Simulation summary

Q: What does DD-r²SCAN give for Ta_i in baddeleyite-type HfO2 (total spin moment of 1 μB in the +4 charge state and 0 μB in the +3 charge state) (remark: the spin is unsure; an unsure charge correction; such barriers missed their lab check, and real ones can be far lower)?
A: The classical capture barrier from the configuration-coordinate curves (electron capture at charge +4) is 1.75 eV and the Marcus capture barrier (electron capture at charge +4) is 1.47 eV.